Simulation summary

## unsupported 8-cation-layer Hf0.5Zr0.5O2 (011) slab cleaved from the antipolar Pbca phase, indexed using lattice parameters 10.0, 5.2 and 5.1 Å, alternating planes of hafnium and zirconium, uptake of 6 H2O per 73 Å² cell on each face
r²SCAN+rVV10 results
remark: not checked against measurements; some molecules are loosely bound and turn easily; sensitive to the arrangement of H; the k-mesh can miss a band edge
depth of the valence band maximum below the higher of the two surface vacuum levels: 6.10 eV
ionization energy (IE) on the side with the lower vacuum energy: 5.98 eV
electron affinity (EA) at the higher-vacuum-level face: 1.67 eV
electron affinity E_ea of the termination with the lower vacuum energy: 1.55 eV
theoretical energy gap (counting any surface states): 4.43 eV

## a free-standing (001) film of 2 cation layers cut from tetragonal (P42/nmc) ZrO2, indexed on a 3.6 × 3.6 × 5.2 Å cell, with 2 H2O taken up on each face per 26 Å² cell
HSE06 on r²SCAN+rVV10 geometries results
remark: not checked against measurements; it may have no barrier to the lower form; sensitive to the arrangement of H; only metastable; the k-mesh can miss a band edge
depth of the valence band maximum below the higher of the two surface vacuum levels: 6.59 eV
ionization energy (IE) on the side with the lower vacuum energy: 5.94 eV
electron affinity (EA) at the higher-vacuum-level face: 1.37 eV
electron affinity E_ea of the termination with the lower vacuum energy: 0.72 eV

## unsupported 8-cation-layer HfO2 (112) slab cleaved from the tetragonal P42/nmc phase, indexed using lattice constants 3.6 × 3.6 × 5.2 Å, double-sided O adsorption as peroxo species, +1 O per face per lateral cell of 36 Å²
r²SCAN+rVV10 results
remark: not checked against measurements; the k-mesh can miss a band edge
mean IE of the two faces: 6.86 eV
EA (average of both surfaces): 2.74 eV
theoretical energy gap (counting any surface states): 4.12 eV

## vacuum-separated ZrO2 (010) slab containing 6 cation planes and constructed from the non-centrosymmetric orthorhombic structure (space group Pca2_1), polar c axis, 2×1 surface cell (54 Å²), unpassivated, 2 La_Zr + 1 V_O per cell, La in the surface cation layer
r²SCAN+rVV10 results
remark: not checked against measurements; includes a lasting rearrangement of the host; the k-mesh can miss a band edge
E_vac − E_VBM at the surface closest to the dopants: 5.94 eV
ionisation potential of the surface furthest from the dopants: 8.00 eV
depth of the conduction band minimum below the vacuum level of the face near the dopants: 1.87 eV
electron affinity of the far surface: 3.93 eV
theoretical energy gap (counting any surface states): 4.07 eV